B2Te5 [I4/m] | PBE+D3(BJ) | hole effective mass (harmonic mean over directions): 0.328 m₀
In2Al8P5Sb5 [Cm], +1.5% uniaxial strain along [010] | r2SCAN | hole effective mass (harmonic mean over directions): 0.339 m₀ | total energy per atom referenced to zero strain: 1.743 meV atom⁻¹ | stress along the uniaxial loading direction (positive for tension): 1.447 GPa
SnIn4Au3 [P4mm] | rev-vdW-DF2 | DOS near E_F (about ±0.2 eV): 0.426 states/eV per atom
SnGeTe2 [R-3m], +1% uniaxial strain along [11-20] | HSE06@PBE | calculated E_g^dir: 0.393 eV